Calculated properties

B₂Cl₃I₃ (Pm), pressure: 1.5 GPa; GW (G0W0@HSE06); computed E_g^dir 5.528 eV